Simulation summary

slab model of the monoclinic ZrO₂ (1̄11) surface (P21/c, free-standing, 6 cation layers), 2 H₂O on each face, 2 Y_Zr + 1 V_O per 44 Å² cell, dopants mid-film; r2SCAN+rVV10 (remark: not checked against measurements; sensitive to the arrangement of H); unsigned change in vacuum-level step relative to the undoped film: 0.43 eV
slab model of the monoclinic HfO₂ (1̄11) surface (P21/c, free-standing, 6 cation layers), 2 H₂O on each face, 2 Al_Hf + 1 V_O per 44 Å² cell, dopants mid-film; LDA on r2SCAN+rVV10 geometries (remark: not checked against measurements; sensitive to the arrangement of H); unsigned change in vacuum-level step relative to the undoped film: 0.04 eV